DFT results

With r²SCAN+rVV10, we obtain for a free-standing HfO$_2$ slab (parent phase: monoclinic P21/c, orientation: (-101), cation layers: 8) (3 O replaced by 2 F apiece on each surface per 35 Å² cell) (remark: not checked against measurements) a tensile (+) or compressive (−) surface stress along the cell's 5.18 Å axis of -1.34 N/m, a diagonal component of the surface stress tensor perpendicular to the 5.18 Å lattice vector (tension taken as positive) of -1.16 N/m and an absolute shear surface stress along the 5.18 Å lattice vector of 0.01 N/m.